{"compound": "Al1 Ca1 Y1", "space_group": "P63/mmc, no. 194", "method": "r²SCAN", "remark": "metallic, and in good metals electrons carry most of the heat", "bulk over shear modulus": 1.30, "longitudinal sound speed [km/s]": 5.38, "transverse sound speed [km/s]": 3.32, "mean sound speed [km/s]": 3.66, "Debye temperature [K]": 361, "minimum lattice thermal conductivity [W/(m K)]": 0.73}
{"compound": "Al1 Co1 Cr4 S8", "space_group": "F-43m, no. 216", "method": "r²SCAN", "bulk over shear modulus": 2.22, "longitudinal sound speed [km/s]": 6.45, "transverse sound speed [km/s]": 3.42, "mean sound speed [km/s]": 3.82, "Debye temperature [K]": 438, "minimum lattice thermal conductivity [W/(m K)]": 1.1}
{"compound": "Ca4 Sc1 Te5", "space_group": "I4/mmm, no. 139", "method": "r2SCAN+rVV10", "remark": "metallic, and in good metals electrons carry most of the heat", "bulk over shear modulus": 1.54, "longitudinal sound speed [km/s]": 4.29, "transverse sound speed [km/s]": 2.53, "mean sound speed [km/s]": 2.81, "Debye temperature [K]": 268, "minimum lattice thermal conductivity [W/(m K)]": 0.54}
{"compound": "YbAu", "space_group": "Pnma", "method": "r²SCAN", "remark": "metallic, and in good metals electrons carry most of the heat", "bulk over shear modulus": 2.62, "longitudinal sound speed [km/s]": 2.82, "transverse sound speed [km/s]": 1.42, "mean sound speed [km/s]": 1.59, "Debye temperature [K]": 164, "minimum lattice thermal conductivity [W/(m K)]": 0.38}
{"compound": "Ba1 Bi3 Fe3 O12 Ti1", "space_group": "R3, no. 146", "method": "r2SCAN+U", "bulk over shear modulus": 2.16, "longitudinal sound speed [km/s]": 4.75, "transverse sound speed [km/s]": 2.54, "mean sound speed [km/s]": 2.84, "Debye temperature [K]": 362, "minimum lattice thermal conductivity [W/(m K)]": 1.0}
{"compound": "Au3 Bi2 In2", "space_group": "C2/m, no. 12", "method": "r2SCAN+rVV10", "remark": "metallic, and in good metals electrons carry most of the heat", "bulk over shear modulus": 4.73, "longitudinal sound speed [km/s]": 2.45, "transverse sound speed [km/s]": 1.00, "mean sound speed [km/s]": 1.13, "Debye temperature [K]": 116, "minimum lattice thermal conductivity [W/(m K)]": 0.29}
{"compound": "calcium selenate", "space_group": "I41/a, no. 88", "method": "r²SCAN", "bulk over shear modulus": 2.04, "longitudinal sound speed [km/s]": 5.97, "transverse sound speed [km/s]": 3.25, "mean sound speed [km/s]": 3.62, "Debye temperature [K]": 466, "minimum lattice thermal conductivity [W/(m K)]": 1.3}
{"compound": "F6 In1 Sc1 Sn1", "space_group": "P3m1, no. 156", "method": "r2SCAN+rVV10", "bulk over shear modulus": 1.66, "longitudinal sound speed [km/s]": 3.01, "transverse sound speed [km/s]": 1.74, "mean sound speed [km/s]": 1.93, "Debye temperature [K]": 225, "minimum lattice thermal conductivity [W/(m K)]": 0.56}